Computed values

Nb3W5 (Im-3m) by r²SCAN => density of electronic states g(E) within roughly 0.4 eV on either side of the Fermi level 0.482 states/eV per atom, isotropic shear modulus μ (Hill approximation) 102.3 GPa, E_VRH 271.7 GPa, elastic constant C11 435.7 GPa, elastic constant C12 174.9 GPa, elastic constant C44 87.00 GPa
Si4GeC3 (P-43m), neutral Si-on-C antisite, 32-atom cell by RPBE (remark: doubtful) => density of electronic states g(E) within roughly 0.4 eV on either side of the Fermi level 0.101 states/eV per atom
manganous sulfide (Fm-3m), neutral vacancy on the manganese sublattice (VMn), calculated in a cell of 32 atoms by LDA => density of electronic states g(E) within roughly 0.4 eV on either side of the Fermi level 0.826 states/eV per atom, spin polarization near the Fermi level -31.79 %, net spin magnetic moment per cell 51.05 μ_B, largest local magnetic moment (spin contribution) 3.227 μ_B
VTaGeSi3 (P4mm) by PBEsol => density of electronic states g(E) within roughly 0.4 eV on either side of the Fermi level 0.357 states/eV per atom
Ag5Pb2O6 (P-31m), neutral nitrogen interstitial (N_i), calculated in a cell of 26 atoms by PBE+D3(BJ) => density of electronic states g(E) within roughly 0.4 eV on either side of the Fermi level 0.166 states/eV per atom
Fe3Co3IrIn (Pmmm) by PBEsol => density of electronic states g(E) within roughly 0.4 eV on either side of the Fermi level 0.732 states/eV per atom, spin polarization near the Fermi level -38.76 %, largest local magnetic moment (spin contribution) 2.866 μ_B, alloy formation enthalpy from the Pmmm parent compounds Fe3Ir4In and Fe3Co4In -20.87 meV per atom
Hf2Zr2C3N (R3m), neutral carbon on the nitrogen site (CN), calculated in a cell of 32 atoms by PBE => density of electronic states g(E) within roughly 0.4 eV on either side of the Fermi level 0.157 states/eV per atom
PdNiAs (P31m), neutral Pd vacancy, 27-atom cell by PBE => density of electronic states g(E) within roughly 0.4 eV on either side of the Fermi level 0.573 states/eV per atom
Pt5S2Se8 (P-3m1), neutral Pt interstitial, 45-atom cell by optB88-vdW => density of electronic states g(E) within roughly 0.4 eV on either side of the Fermi level 0.296 states/eV per atom
CGe4Si7 (Cm) by optB86b-vdW => density of electronic states g(E) within roughly 0.4 eV on either side of the Fermi level 0.096 states/eV per atom
Al4N3As (Amm2) by PBE => density of electronic states g(E) within roughly 0.4 eV on either side of the Fermi level 0.103 states/eV per atom
Fe4C (Pm-3m) by WC => density of electronic states g(E) within roughly 0.4 eV on either side of the Fermi level 0.964 states/eV per atom, spin polarization near the Fermi level -35.68 %, largest local magnetic moment (spin contribution) 2.613 μ_B